Simulation summary

Q: What does DFT (r2SCAN) give for a (112̄0) slab of ScGaN₂ (scandium gallium nitride) (P3m1) (film thickness 6.7 Å)?
A: The surface energy σ is 1.49 J/m².

Task: estimate the BLYP result for a (110) slab of YScN₂ (yttrium scandium nitride) (P4/mmm) (film thickness 16.5 Å) (remark: doubtful: it includes the strain energy of another functional's geometry).
Answer: surface energy σ 0.69 J/m²